When the (111) surface of PtBa2Ge2Si in Pmm2 is calculated with RPBE, the RPBE adsorption energy of CO is -1.09 eV.

When the (001) surface of Zr2SiAsSe2 in P21/m is calculated with RPBE, the RPBE adsorption energy of CO is -0.09 eV.